Calculated properties

With r2SCAN+rVV10, we obtain for Tl2ZnSiTe4 in I-42m a theoretical Eg of 0.75 eV.

With r2SCAN, we obtain for bismuth chromium tin oxide (Bi16CrSn15O56) in #2 a mass per unit volume of 8.35 g/cc, an energy above the convex hull of competing phases of 22 meV/atom and a cohesive energy Ec of 4.44 eV atom⁻¹.

With r2SCAN, we obtain for BaLaN4 in C2 an E_f of -0.83 eV atom⁻¹.

Calculations on Na4Sc3InSi8O24 in P2 with r2SCAN yield a cell volume per atom of 11.5 Å3/atom.

With r2SCAN, we obtain for Sr2Si3 in Cmcm an E_f of -0.45 eV atom⁻¹.

Calculations on the MoTeSe(0001) surface in #164 with band alignment (HSE06, as a correction to r2SCAN+rVV10) yield a CBM energy above the H⁺/H₂ level at pH 7 (HSE06) of -0.40 eV, a HSE06 driving force for water oxidation at pH 7 of -0.17 eV and a lower of the HER and OER driving forces at pH 7 for the most stable facet (HSE06) of -0.40 eV.

With r2SCAN+rVV10, we obtain for LuPt2Cu3 intermetallic in #191 a mass per unit volume of 13.58 g/cc, an energy above the convex hull of competing phases of 63 meV/atom, a cohesive energy Ec of 5.43 eV atom⁻¹ and a DOS at the Fermi level of 0.28 per eV per atom.

With r2SCAN, we obtain for ZrPd2Zn in Pmmn a cell volume per atom of 16.1 Å3/atom.